When MoSi2 (C11b), (112)[1-10] symmetric tilt GB, Ta on Si site (solute concentration at the boundary of 1 atom/0.82 nm²) is calculated with DFT (PBEsol) (remark: not checked against measurements; the solute relaxes over 1 Å off that site), the energy change on moving the solute from a substitutional site in bulk MoSi2 to the most stable segregation site is -2.27 eV.